DFT results

crystal	symmetry	system	functional	remark	vacuum work function [eV]	measured
Sc3Ir2Cu	P4/mmm	(110)-oriented surface, film thickness 6.7 Å	HSE06	-	3.93	-
Ti3CN2	P4/nmm	(100) surface, 6.0 Å film	r2SCAN	-	3.38	-
Ni2PTe2	P63/mmc	two-dimensional structure, 2 ML	r2SCAN+D3(BJ)	-	4.45	-
CaScCu2Ge2	P-3m1	(11-20)-oriented surface, film thickness 8.4 Å	vdW-DF3-opt1	-	4.09	-
SrCuMnGe2	I-4m2	(100)-oriented surface, film thickness 6.3 Å	HISS	doubtful	3.69	-
Sc2Pt2Ga	Immm	(100)-oriented surface, film thickness 8.5 Å	HSE06	-	4.16	-
cuprous oxide (Cu2O)	P43212	(100)-oriented surface, film thickness 3.7 Å	PBEsol	doubtful: a label or description may not fit the structure that was computed	5.22	Cu2O (cuprite, Pn-3m): work function = 4.84 eV (300 K, approximate)
YSi2	P6/mmm	(10-11) surface, 15.7 Å film	PBEsol	-	4.12	YSi2 (phase not stated): work function = 3 eV
YRh3P	I4mm	(100)-oriented surface, film thickness 5.9 Å	PBEsol	-	4.31	-
Sc3Hf4Zr4	Immm	(110) surface, 7.7 Å film	TASK	-	3.99	-
TaW3	-	(010) surface slab, around 9 Å thick, {110} surface in the parent cubic setting, substitutional Ti on the outermost Ta sites	PBEsol	-	4.75	-
Zr3NbAl2C2	P3m1	(11-20) surface, 6.5 Å film	PBEsol	-	3.11	-